Calculations on a 4-atom Pt cluster on bare rutile TiO2(110) (lowest flat-lying form) with r²SCAN+rVV10 (remark: depends on the slab's thickness) yield a shortest Pt-Pt distance in the cluster of 2.46 angstrom, a closest contact with a surface O atom of 2.16 angstrom, a Σq_Bader over the cluster atoms of 0.43 e, a total Hirshfeld spin moment of the cluster of 0.0 μB and an adhesion energy of the cluster to the support, without cluster relaxation energy (positive = attractive) of 5.61 eV.
Calculations on Pt_2/θ-TaN(0001) with 1 ML NH occupying the next N sites (minimum-energy piled-up or vertical arrangement) with GGA-PBEsol (remark: an idealized termination) yield a shortest Pt-Pt distance in the cluster of 2.31 angstrom, a closest contact with a surface N atom of 2.09 angstrom, a Σq_Bader over the cluster atoms of -0.14 e, a total Hirshfeld spin moment of the cluster of 0.0 μB and an adhesion energy of the cluster to the support, without cluster relaxation energy (positive = attractive) of 2.29 eV.
With r²SCAN+rVV10, we obtain for a 1T-PtSe2-monolayer-supported Pt6 cluster (minimum-energy piled-up or vertical arrangement) a shortest Pt-Pt distance in the cluster of 2.55 angstrom, a closest contact with a surface Se atom of 2.28 angstrom, a Σq_Bader over the cluster atoms of -0.37 e, a total Hirshfeld spin moment of the cluster of 0.0 μB and an adhesion energy of the cluster to the support, without cluster relaxation energy (positive = attractive) of 7.00 eV.